Computed values

We ran r2SCAN on HSE06 geometries on Li on the Ga site (LiGa) in monoclinic gallia (charge -1, spin 1/2, on the Ga site with 4 O at a mean 1.84 Å, about Cs symmetry, nucleus: Ga with 6 O at 1.93 to 2.10 Å, 2.01 Å from the atom with the most spin, mean of 2 alike) (remark: the isotropic part lacks core polarization; in a test radical the isotropic part was over 25% off the all-electron value) and found that its isotropic hyperfine parameter a(⁶⁹Ga) is -68.3 MHz and its axial hyperfine coupling constant b of ⁶⁹Ga (with A∥ = a + 2b) is -1.11 MHz.
We ran r2SCAN-D4/SMD//B3LYP-D4 on the aqueous cleavage of the Hf-O bond of HfF3-OSi(OH)3 (a cluster model of a silicate of Hf) by acid hydrolysis with H3O⁺ (3 further explicit waters, etchant at 1 mol/L, hydrolysis) (remark: this method missed its lab check; B3LYP-D4 and ωB97M-V disagree, so the saddle may be misplaced; the metal has fewer neighbors than in many solids, so may react far more easily than its film; the metal may hold too few waters; ωB97M-V's barriers on metals are below measured ones; forms with a further bridge, which can be much lower, were left out) and found that its activation free energy at 25 °C (largest rise from the reactants or any earlier minimum) is 18.1 kJ mol⁻¹ and its per-bond log10 TST rate (rate in s⁻¹) for 1 M etchant at T = 25 °C is 9.6.
When the reaction 1/2 [CoCl2]2(g) + 5 SiH3Cl(g) → CoSi2(s) + 1/2 SiCl4(g) + 5/2 SiCl2(g) + 15/2 H2(g) is calculated with r2SCAN+rVV10//rev-vdW-DF2 (remark: this method missed its lab check, putting depositions too far uphill), the E_elec(products) − E_elec(reactants) is 0.68 eV, the Gibbs free energy of reaction at 200 °C and 1 bar partial pressure of each gas is -2.13 eV, the Gibbs free energy of reaction at 300 °C and 1 bar partial pressure of each gas is -2.64 eV and the Gibbs free energy of reaction at 400 °C and 1 bar partial pressure of each gas is -3.17 eV.
When Ta at the Σ3 (111)[1-10] symmetric tilt grain boundary (coherent twin) in fcc Rh (substituting for Rh, 5.33 solute atoms per nm²) is calculated with r2SCAN, the smallest distance between an tantalum atom and any rhodium atom is 2.68 Å, the Bader-analysis charge state of the tantalum solute (negative = electrons gained) is 1.60 e and the GB expansion along the plane normal, referenced to the clean GB is 0.08 Å.
When the Ta-N pair (TaZr–NO) in m-zirconium oxide (charge -1, spin 1/2, on the O site with 4 Zr at a mean 2.21 Å, about C1 symmetry, nucleus: N with 1 Ta at 2.11 Å and 3 Zr at 2.12 to 2.19 Å, part of the defect, 2.11 Å from the atom with the most spin) is calculated with r2SCAN on HSE06 geometries, the quadrupolar coupling constant C_Q for nitrogen-14 is 0.68 MHz and the Voronoi spin population of the atom is 0.028 electrons.
We ran r2SCAN on C_O-F complex near the a-SiO2/a-InGaZnO4 interface (5.4 Å into the amorphous InGaZnO4 from interface 1) (remark: one site in one model; includes a wider rearrangement of the stack; an unsure charge correction; its depth differs with its charge; not checked against measurements) and found that its fluorine binding energy with respect to interstitial F 5.1 Å into amorphous InGaZnO4 (positive = bound), Fermi level at the conduction-band minimum of amorphous InGaZnO4 is 2.30 eV.
We ran HSE06 ΔSCF on r2SCAN+rVV10 geometries on a surface O atom (bonded to 2 H and Al; donating an H bond to O; level with the adsorbate-free surface's top heavy atom) beside intact adsorbed SiH2Cl2 on AlN(0001), with OH on three in four of the top Al atoms and H2O on the rest (coverage 1.00 per nm²) (remark: its lab check passed, but had no case like this; the slab has an unscreened polarization field; the surface is metastable, as it has a lower form; the slab's own field lowers the top's lines by roughly 0.55 eV against the substrate's; at best metastable, as a reacted form is lower; a bond of the surface opens) and found that its binding energy E_b of the oxygen 1s level with respect to the vacuum level of the surface without adsorbates (calibrated to one measured line) is 538.34 eV.
We ran r2SCAN on (001) cleavage through a layer of interstitial C in MoSi2 (molybdenum disilicide) in No. 139 (C11b structure, 2.44 C per nm² or 1 per 4 primitive cells of the plane, neutral cell, cut between atomic planes 1.33 Å apart, with Si outermost on both sides, with C on the relaxed surface after cleaving) and found that its WF (of the face with C) is 4.52 eV.
We ran HSE06 on the Sb-P pair (SbGe–PGe) in diamond-cubic germanium in No. 227 (in its lowest form at each charge) and found that its algebraically smallest eigenvalue of P_ij, the elastic dipole tensor, in the 0 charge state (positive if the crystal expands) is 0.7 eV, its P_2 (q = 0), elastic dipole tensor eigenvalue with P_1 ≤ P_2 ≤ P_3 (positive for expansion) is 0.7 eV and its largest principal value of the elastic dipole tensor in charge state 0 (positive for lattice expansion) is 9.4 eV.
We ran HSE06 ΔSCF on r2SCAN+rVV10 geometries on an F atom (in F4P; bonded to P; F-P 1.55 Å; one of 2 alike) of reacted PF5 (split into F4HOP (with OH from the slab, with no bond to the surface) and F (on Si)) on α-cristobalite SiO2(101) with 4.9 single silanols per nm² (coverage 0.61 per nm²) (remark: not checked against measurements; other products may be lower) and found that its core-level F 1s binding-energy shift relative to F bonded to P in gaseous PF5, a mean over 5 such atoms is -1.16 eV.
When CH2OH adsorbed on Ru(0001) precovered with 1.3 hfac per nm² (1.59 nm² cell, hfac: hexafluoroacetylacetonate) is calculated with RPBE//rev-vdW-DF2 (remark: the same calculation in rev-vdW-DF2 missed its lab check on clean surfaces), the formation energy w.r.t. CH4(g) + H2O(g) + H2(g) is 1.49 eV.
We ran PBEsol on Cr/Nb(110) (single adatom) (remark: the same calculation in r2SCAN+rVV10 missed its lab check on metal adatoms) and found that its atomic adsorption energy with respect to the isolated atom (negative means binding) is -3.146 eV.
We ran HSE06 on r2SCAN geometries on a Ga atom (bonded to 5 O at 1.87 to 2.06 Å) in amorphous mixed oxide of indium, gallium and zinc in the atomic proportions 2:1:3 (defect-free, quenched sample 6) (remark: such values missed their lab check; a learned potential made the glass) and found that its ⁷¹Ga quadrupole coupling C_Q (eQV_zz/h) is -13.0 MHz.
We ran r2SCAN+rVV10 on r2SCAN geometries on an isolated Mo atom dissolved in compacted a-SiO2 (mean over cells' lowest sites) (remark: not checked against measurements; the glass is a bond-switching model) and found that its (3+/2+) thermodynamic transition level above the valence band edge is 1.30 eV, its (2+/1+) thermodynamic transition level above the valence band edge is 2.70 eV and its (1+/0) thermodynamic transition level above the valence band edge is 3.61 eV.
We ran rev-vdW-DF2 on the reaction Al(CH3CH(CH2)CH3)(acac)* → Al(CH3CH(CH2)CH3)* + acac* on Al-terminated NiAl(100) (acac: acetylacetonate) (remark: this method puts whole depositions too far uphill) and found that its surface reaction energy ΔE, each adsorbate in its own cell is 0.02 eV.
We ran LDA on layered hexagonal AlN alloyed with Mg and Ti (8.33% and 8.33% of the cation sublattice, respectively), flat layers imposed (clamped to the wurtzite phase's (0001) plane at +1% biaxial strain, one quasi-random Al40Mg4Ti4N48 cell) (remark: not checked against measurements) and found that its energy relative to the wz film is 213.0 meV per formula unit.
We ran HSE06 + one-dimensional multiphonon theory on Cr on the Hf site (CrHf) in HfZrO4 (HZO) in No. 7 (net spin 2 μB at charge 0 and 3 μB at charge -1) (remark: the host also self-traps holes; near or past the s-wave limit, so it only shows fast capture; depends on where the coupling is taken; such values missed their lab check badly, and real capture can be far faster) and found that its hole-capture cross section of the -1 charge state at 300 K, direct multiphonon process is 1.9e-14 cm², its hole-capture cross section of the -1 charge state at 150 K, direct multiphonon process is 2.5e-14 cm², its hole-capture cross section of the -1 charge state at 450 K, direct multiphonon process is 1.8e-14 cm², its hole capture coefficient C_p at 300 K by direct multiphonon capture, initial charge state -1 is 1.4e-07 cm³/s and its E_a(σ_p) near 300 K, q = -1 before capture is -0.01 eV.
We ran PBEsol ΔSCF on r2SCAN+rVV10 geometries on a surface O atom (bonded to H and 2 Al, and to Zr of the adsorbate; donating 2 H bonds to O; level with the adsorbate-free surface's top heavy atom; one of 3 alike) beside intact adsorbed Zr(OMe)4 on hydroxylated (0001) surface of α-Al2O3 with a bridging OH density of 15.3 nm⁻² (coverage 0.73 per nm²) (remark: its lab check passed, but had no case like this) and found that its binding energy E_b of the oxygen 1s level with respect to the vacuum level of the surface without adsorbates (calibrated to one measured line) is 535.74 eV and its O 1s CLS relative to the substrate component is 1.40 eV.
When the Sc-F pair (ScGa–FN) in wurtzite gallium(III) nitride in No. 186 (net spin 0 μB at charge +2 and 1 μB at charge +1) is calculated with HSE06 (remark: one charge is never the lowest (negative U); one vibration describes it poorly; from an extrapolated curve; such values missed their lab check), the Huang–Rhys S of the final charge state +1 after a vertical transition at the geometry of charge state +2 is 42.
When SiH4 adsorbed on Si-terminated IrSi(011) (axes b < a < c) precovered with 2.5 CH2CHCH2 per nm² (1.57 nm² cell) is calculated with rev-vdW-DF2, the sum of net atomic Bader charges over the adsorbate is -0.01 e, the Δφ on adsorption is 0.04 eV and the highest harmonic vibrational frequency of the adsorbate is 2173 cm-1.
We ran HSE06-D3(BJ)//r2SCAN+rVV10 on the etch step (*Si)(*SiF)SiF2 + HCl(g) → (*Si)SiClF2 + *SiHF (HCl breaking the Si-Si chain bond; once the site has reacted with 1 F2) on Si(110) surface with each topmost Si atom bonded to one F atom (1.25 nm² cell) (remark: not checked against measurements) and found that its energy change on adsorption of the intact reactant (negative if bound) is -0.22 eV and its reaction energy from separated reactants to product is -0.34 eV.
We ran LAK on r2SCAN geometries on an In atom (bonded to 5 O; 3.71 Å from the defect) at an O vacancy (charge +2; the missing O was bonded to 1 In and 3 Zn; nearest metals In at 1.9 Å, Zn at 2.2 Å, Zn at 2.6 Å, Zn at 3.0 Å and Zn at 3.3 Å) in amorphous In-Zn oxide (In:Zn = 1:1) (remark: such values missed their lab check, which had only other elements; a learned potential made the glass; includes a lasting rearrangement of the glass) and found that its C_Q (e²qQ/h) of ¹¹⁵In is 141 MHz.
We ran r2SCAN+rVV10 on a shorted capacitor of polar (Pca21) Hf0.5Zr0.5O2 (001) on Ti-ended TiN(111) and under Pd(111) (8 cation planes thick, ordered alloy, rock-salt TiN and fcc Pd strained to fit the film, abrupt single-domain model, polarization counted from cubic fluorite, polarized away from the top interface, at the interface that the polarization points toward) (remark: not checked against measurements; the top electrode is strained by up to 5.4%; the film became distorted at an interface; the film reconstructed here) and found that its number of contacts per unit area between film Zr and electrode Ti atoms is 13.9 per nm², its d_min(Zr_film–Ti_electrode) is 2.91 Å and its interatomic distance averaged over Zr(film)···Ti(electrode) contacts is 3.39 Å.
We ran HSE06 on r2SCAN geometries on In-site-doped In2O3 (Ia-3) with [Bi]/([Bi] + [In]) = 3.12% (9.5×10²⁰ cm⁻³) (periodic array of neutral dopants, site beside 6 O, at the undoped r2SCAN lattice, site symmetry -3, no spin-orbit coupling) (remark: not checked against measurements; another form is close in energy, and other methods may prefer it; the conduction band edge is ill-defined) and found that its doping-induced energy shift of the bottom level of the split CB edge manifold is -1.577 eV, its CB-edge spectral weight in the lowest split level is 28 %, its ΔE_C on doping, 2nd-lowest sublevel of the split edge is 0.405 eV and its spectral weight (split conduction band edge, 2nd-lowest level) is 71 %.
We ran G₀W₀@r2SCAN + r2SCAN+rVV10 relaxation energies on a Ru interstitial defect (Ru_i) in stibnite antimony(III) sulfide in No. 62 (remark: a lower state may be missing; less sure for a partly filled d or f shell; not converged with the cell's size; not checked against measurements) and found that its (3+/2+) thermodynamic transition level above the valence band edge is 0.53 eV and its (2+/2−) thermodynamic transition level above the valence band edge is 1.24 eV.
We ran transition-state theory on PBE0-D3(BJ) on r2SCAN+rVV10 geometries on one Ar atom in amorphous As2Se3 (remark: not checked against measurements; a learned potential made the glass; uncertain by an order of magnitude or more; a real film may be far more permeable; in some cells one of the path's saddles is unconfirmed, so the barrier may be too low, or a lower path may be missing, or the top is approximate, as no saddle converged) and found that its base-10 logarithm of the dilute-gas permeability P in mol/(m s Pa) at 25 °C, median across 5 cells is -30.3, its base-10 logarithm of the dilute-gas permeability P in mol/(m s Pa) at 200 °C, median across 5 cells is -24.3 and its base-10 logarithm of the dilute-gas permeability P in mol/(m s Pa) at 400 °C, median across 5 cells is -21.2.
We ran optB86b-vdW on r2SCAN geometries on Be on the Ni site (BeNi) in NiSi (nickel monosilicide) in No. 62 (rich limits set by the pure elements or spontaneous vacancies, ignoring other compounds) (remark: not checked against measurements) and found that its solution energy of Be under Ni-rich conditions, relative to bulk Be is 1.90 eV and its solution energy of Be under Si-rich conditions, relative to bulk Be is 0.92 eV.
We ran binary-encounter-Bethe (BEB) theory on G0W0 levels//ωB97X-D3(BJ) on gaseous Si2Cl6 (name: hexachlorodisilane (HCDS)) (remark: this method missed its lab check) and found that its total electron-impact ionization cross section at the peak is 25.1 Å².
When layered hexagonal AlN alloyed with Mg and Hf (16.7% and 16.7% of the cation sublattice, respectively), flat layers imposed (clamped to the wurtzite phase's (0001) plane at -1% biaxial strain, one quasi-random Al32Mg8Hf8N48 cell) is calculated with r2SCAN (remark: not checked against measurements), the energy relative to the wz film is 331.5 meV per formula unit.
We ran one-shot HSE06 on r2SCAN+rVV10 orbitals and geometries on a substrate-free ultrathin HfO2 film (polar orthorhombic Pmn21 parent phase, (100) orientation, 8 cation layers) (indexed on a 3.4 × 5.1 × 3.8 Å cell, with 3 H2O taken up on each face per 39 Å² cell) (remark: the same calculation in r2SCAN+rVV10 missed its lab check) and found that its surface formation energy (mean of both faces, relative to the crystal and free H2O at 0 K) is -0.04 J/m^2 and its average adsorption energy E_ads per H2O molecule, referenced to the clean slab (negative if favourable) is -1.497 eV.
We ran r2SCAN+rVV10 on a free-standing (001) film of 6 cation layers cut from antipolar orthorhombic (Pbca) HfO2 (indexed on a 10.0 × 5.2 × 5.0 Å cell, bare, doped with 2 Al for Hf and 1 O vacancy per 52 Å² cell, dopants in the outermost cation layer) (remark: not checked against measurements) and found that its average change in bond vectors upon doping, cation layer 1 counted from the surface near the dopants is 0.68 Å, its average change in bond vectors upon doping, cation layer 2 counted from the surface near the dopants is 0.42 Å, its average change in bond vectors upon doping, cation layer 3 counted from the surface near the dopants is 0.13 Å, its average change in bond vectors upon doping, cation layer 4 counted from the surface near the dopants is 0.07 Å, its average change in bond vectors upon doping, cation layer 5 counted from the surface near the dopants is 0.02 Å and its average change in bond vectors upon doping, cation layer 6 counted from the surface near the dopants is 0.01 Å.
We ran ωB97M-V/SMD//B3LYP-D4 on the intermediate in the aqueous cleavage of the W-O bond of WO2(OH)-OWO2OH (a cluster model of WO3) by HF (no further explicit waters, etchant at 1 mol/L, a path on which the metal first binds the new group; at this point: with the bond whole and a new group other than water on the metal) and found that its Wiberg index of the scissile W–O bond to the leaving group is 0.69, its intrinsic atomic orbital partial charge on the central tungsten atom is 2.16 e, its IAO partial charge of the leaving oxygen atom is -0.80 e and its Wiberg bond order (WBO) of the new tungsten–fluorine bond is 0.61.